SnGeCSi5 (space group Amm2, no. 38); PET-OMat-S (machine-learned potential); Hill-averaged shear modulus GH 28.51 GPa; Young's modulus (Voigt–Reuss–Hill average) 76.23 GPa; ω_max(Γ) of the simulation cell 607.7 cm^-1; Poisson's ratio (Hill) 0.337; theoretical Vickers hardness (Hv, empirical model) 4.306 GPa; polycrystalline longitudinal elastic wave velocity vl 5.475 km/s
ordered Sn0.25Si0.25Ge0.5O2 (space group P-1, no. 2); rigid-ion Morse (force field); Hill-averaged shear modulus GH 143.9 GPa; Young's modulus (Voigt–Reuss–Hill average) 366.6 GPa; ω_max(Γ) of the simulation cell 957.1 cm^-1; ΔH_mix relative to SnSi3O8 (C2/m) and SnGe3O8 (C2/m) 6.162 meV/atom; Poisson's ratio (Hill) 0.274; polycrystalline longitudinal elastic wave velocity vl 8.791 km/s